r2SCAN run on TaV₂/ZnO(101̄0) stack finished: interfacial energy = -0.31 J/m^2
r2SCAN run on YS/AlGaN₂(0001) stack finished: interfacial energy = 0.45 J/m^2
r2SCAN run on ScIr₂/Si(110) stack finished: interfacial energy = -0.63 J/m^2
r2SCAN run on Lu₃Si₅/Si(001) stack, with Li segregation finished: interfacial energy = 0.79 J/m^2
r2SCAN run on Mg on ZnO(10-10) finished: interfacial energy = -6.41 J/m^2
r2SCAN run on Hf₂Ga₃/Si(110) stack finished: interfacial energy = 0.85 J/m^2
r2SCAN run on TiNi/GaN(101̄0) stack finished: interfacial energy = -0.22 J/m^2
r2SCAN run on TaB/Ga₂AsP(001) stack finished: interfacial energy = 1.79 J/m^2
r2SCAN run on Mg₂Y/4H-SiC(0001̄) stack finished: interfacial energy = 0.98 J/m^2
r2SCAN run on PdCoO2 on c-BN(001) finished: interfacial energy = -1.89 J/m^2
r2SCAN run on Tl/Ga₂AsP(001) stack finished: interfacial energy = 0.79 J/m^2
r2SCAN run on CoSi₂/AlSb(001) stack finished: interfacial energy = 1.55 J/m^2
r2SCAN run on TiGe₂/4H-SiC(0001) stack finished: interfacial energy = 1.47 J/m^2
r2SCAN run on LaPd₅/InP(001) stack finished: interfacial energy = -0.44 J/m^2
r2SCAN run on ScNi₂/ZnO(0001) stack finished: interfacial energy = -2.98 J/m^2
r2SCAN run on TiRh₃/O-terminated diamond(001) stack finished: interfacial energy = -4.74 J/m^2